DFT results

At the LDA level, AlGaIn2P3Sb (No. 25) (remark: doubtful: it includes the strain energy of another functional's geometry) shows an E_mix (ref. Ga3AlP3Sb and In3AlP3Sb, both Pmm2) of 3.731 meV atom⁻¹.
According to r²SCAN, In5GaAl2P6Sb2 (Fmm2) has an E_mix (ref. Ga3AlP3Sb and In3AlP3Sb, both Pmm2) of 3.177 meV atom⁻¹.